Simulation summary

La, (10-10) film, about 10 Å thick by PBE -> DOS within ~0.2 eV of E$_{F}$ 1.887 states/eV per atom
HfZrS$_{2}$Te$_{2}$ in Pm, sheet, 1 monolayer by optB88-vdW (remark: doubtful) -> DOS within ~0.2 eV of E$_{F}$ 0.155 states/eV per atom
MoFe2B4 in Immm, (001) surface, 6.3 Å film by r²SCAN -> DOS within ~0.2 eV of E$_{F}$ 0.321 states/eV per atom, spin polarisation of the electronic states near the Fermi level -27.22 %, largest local magnetic moment (spin contribution) 2.118 μB
C49 TiSi2 in Cmcm, (001) surface, 7.1 Å film by PW91 -> DOS within ~0.2 eV of E$_{F}$ 0.458 states/eV per atom